DFT results

compound & case & method & remark & result \\
\hline
the aqueous cleavage of the Zr-O bond of Zr(OH)3-OSi(OH)3 (a cluster model of a silicate of Zr) by H3PO4 & 3 further explicit waters, etchant at 1 mol/L, a path on which the metal first binds the new group & ωB97M-V/SMD//B3LYP-D4 & this method missed its lab check; the change with temperature is unreliable; the metal has fewer neighbors than in many solids, so may react far more easily than its film; the metal may hold too few waters; ωB97M-V's barriers on metals are below measured ones; forms with a further bridge, which can be much lower, were left out & Gibbs free energy of activation ΔG‡ at 80 °C for the greatest climb from the reactants or any previously reached minimum 51.8 kJ mol⁻¹; common logarithm of the transition-state theory (TST) rate per bond per second in 1 molar etchant at 80 °C 5.2; Gibbs free energy of activation ΔG‡ at 160 °C for the greatest climb from the reactants or any previously reached minimum 53.2 kJ mol⁻¹; common logarithm of the transition-state theory (TST) rate per bond per second in 1 molar etchant at 160 °C 6.5 \\
breaking of the Si–Cl bond in SiCl$_3$-Cl by aqueous HF$_2$⁻ & 3 additional explicit water molecules, 1 M etchant, associative mechanism & ωB97M-V/SMD//B3LYP-D4 & this method missed its lab check; the change with temperature is unreliable & Gibbs free energy of activation ΔG‡ at 80 °C for the greatest climb from the reactants or any previously reached minimum 50.9 kJ mol⁻¹; common logarithm of the transition-state theory (TST) rate per bond per second in 1 molar etchant at 80 °C 5.3 \\
aqueous-phase Si–N bond breaking by HF in silicon nitride modeled by the Si(NH$_2$)$_3$-N(SiH$_3$)$_2$ cluster & 3 additional explicit water molecules, 1 M etchant, associative mechanism & ωB97M-V/SMD//B3LYP-D4 & this method missed its lab check; the change with temperature is unreliable; probably overstates the barrier, as another protonated group would leave first; ωB97M-V's Si-N barriers are far below those from measured etch rates & ΔG‡(80 °C, largest rise from reactants or any earlier minimum, incl. off-path) 76.2 kJ mol⁻¹; common logarithm of the transition-state theory (TST) rate per bond per second in 1 molar etchant at 80 °C 1.6 \\
aqueous Si-O scission with NH$_3$ as the etching species (Si(OSiH$_3$)$_2$F-OSiH$_3$ cluster for SiO$_2$) & 3 additional explicit water molecules, 1 M etchant, associative mechanism & ωB97M-V/SMD//B3LYP-D4 & this method missed its lab check; the change with temperature is unreliable & Gibbs free energy of activation ΔG‡ at 80 °C for the greatest climb from the reactants or any previously reached minimum 93.3 kJ mol⁻¹; common logarithm of the transition-state theory (TST) rate per bond per second in 1 molar etchant at 80 °C -0.9 \\
aqueous cleavage of the Si-N bond of SiH3-NHSiH3 (a cluster model of hydrogen-rich nitride or polysilazane) by F⁻ & 3 additional explicit water molecules, 1 M etchant, associative mechanism & ωB97M-V/SMD//B3LYP-D4 & this method missed its lab check; the change with temperature is unreliable; rough, as its top isn't a saddle; ωB97M-V's Si-N barriers are far below those from measured etch rates & Gibbs free energy of activation ΔG‡ at 80 °C for the greatest climb from the reactants or any previously reached minimum 83.7 kJ mol⁻¹; common logarithm of the transition-state theory (TST) rate per bond per second in 1 molar etchant at 80 °C 0.5 \\
Si-Sn oxidation reaction of SiH$_3$-SnH$_3$ (a molecular model of SiGeSn) with aqueous peroxyacetic acid & one-step oxidation, [etchant] = 1 M, 3 extra explicit H2O & ωB97M-V/SMD//B3LYP-D4 & this method missed its lab check; the change with temperature is unreliable & Gibbs free energy of activation ΔG‡ at 80 °C for the greatest climb from the reactants or any previously reached minimum 117.2 kJ mol⁻¹; common logarithm of the transition-state theory (TST) rate per bond per second in 1 molar etchant at 80 °C -4.5 \\
aqueous cleavage of the Si-O bond of Si(OH)3-OH by HF with acetic acid & associative route in 1 M pre-associated etchant with 3 extra explicit solvent waters & ωB97M-V/SMD//B3LYP-D4 & this method missed its lab check; the change with temperature is unreliable & Gibbs free energy of activation ΔG‡ at 80 °C for the greatest climb from the reactants or any previously reached minimum 59.8 kJ mol⁻¹; log10 of the Eyring rate constant per bond (s⁻¹) at 80 °C and 1 M preassociated etchant 4.0 \\
Si–C bond cleavage in the SiC or SiCO cluster model Si(OH)$_3$-CH$_2$SiH$_3$ by HF$_2$⁻ in aqueous solution & 6 additional explicit water molecules, 1 M etchant, associative mechanism & ωB97M-V/SMD//B3LYP-D4 & this method missed its lab check; the change with temperature is unreliable & Gibbs free energy of activation ΔG‡ at 80 °C for the greatest climb from the reactants or any previously reached minimum 161.4 kJ mol⁻¹; common logarithm of the transition-state theory (TST) rate per bond per second in 1 molar etchant at 80 °C -11.0 \\